Computed values

Formula; Case; Method; Remark; Result
reaction [Mn(H2O)6]³⁺ + HPO4²⁻ ⇌ [Mn(H2PO4)(OH)(H2O)4]⁺ + H2O in aqueous solution; ligand, in any protonation state: phosphate; ωB97M-V/SMD//B3LYP-D4 with 12 explicit outer waters; "this method missed its lab check; the method's mean absolute error on like measurements is 2.5 log units"; "decadic logarithm of the complexation constant at 25 °C 10.0; Δ_rG⦵(25 °C) -56.9 kJ mol⁻¹"
the aqueous equilibrium [Pt(C3H2O4)(H2O)2] + C3H2O4²⁻ ⇌ [Pt(C3H2O4)2]²⁻ + 2 H2O; ligand, in any protonation state: malonate; r2SCAN-D4/SMD//B3LYP-D4 with 12 explicit outer waters; "the same calculation in ωB97M-V/SMD missed its lab check; the method's mean absolute error on like measurements is 2.9 log units"; decadic logarithm of the complexation constant at 25 °C 5.8
conversion of [Zn(H2O)6]²⁺ to [Zn(C6H15NO3)(H2O)2]²⁺ in water with uptake of one C6H15NO3 and loss of 4 H2O; ligand, in any protonation state: triethanolamine; ωB97M-V/SMD//B3LYP-D4 with 12 explicit outer waters; "this method missed its lab check; the method's mean absolute error on like measurements is 2.5 log units"; "decadic logarithm of the complexation constant at 25 °C 6.8; Δ_rG⦵(25 °C) -38.6 kJ mol⁻¹"
aqueous equilibrium [Ce(H2O)9]⁴⁺ + Br⁻ ⇌ [CeBr(H2O)8]³⁺ + H2O; -; PBE0-D3(BJ)/SMD//B3LYP-D4 with no outer waters; "the same calculation in ωB97M-V/SMD missed its lab check; the method's mean absolute error on like measurements is 10.0 log units"; decadic logarithm of the complexation constant at 25 °C 8.6
binding of the H3SiO4⁻ anion to [Sc(H3SiO4)(H2O)5]²⁺ yielding [Sc(H3SiO4)2(H2O)4]⁺ + H2O in water; ligand, in any protonation state: silicate; ωB97M-V/SMD//B3LYP-D4 with 12 explicit outer waters; "this method missed its lab check; the method's mean absolute error on like measurements is 2.5 log units"; "decadic logarithm of the complexation constant at 25 °C 7.7; Δ_rG⦵(25 °C) -43.7 kJ mol⁻¹"
aqueous-phase conversion of [Ga(H2O)6]³⁺ to [Ga(C5H8NO2)(H2O)4]²⁺ by uptake of C5H8NO2⁻ and loss of 2 H2O; ligand, in any protonation state: L-prolinate; r2SCAN-D4/SMD//B3LYP-D4 with 12 explicit outer waters; "the same calculation in ωB97M-V/SMD missed its lab check; the method's mean absolute error on like measurements is 2.9 log units"; decadic logarithm of the complexation constant at 25 °C 10.8
substitution of H3SiO4⁻ for H2O in aqueous [Ce(H3SiO4)(H2O)7]³⁺ to form [Ce(H3SiO4)2(H2O)6]²⁺; ligand, in any protonation state: silicate; r2SCAN-D4/SMD//B3LYP-D4 with no outer waters; "the same calculation in ωB97M-V/SMD missed its lab check; the method's mean absolute error on like measurements is 10.1 log units"; decadic logarithm of the complexation constant at 25 °C 21.0
conversion of aqueous [Sn(C3H4N2)(H2O)3]²⁺ to [Sn(C3H4N2)2(H2O)3]²⁺ by uptake of one C3H4N2; ligand, in any protonation state: pyrazole; ωB97M-V/C-PCM//B3LYP-D4 with no outer waters; the same calculation in ωB97M-V/SMD missed its lab check; decadic logarithm of the complexation constant at 25 °C 3.5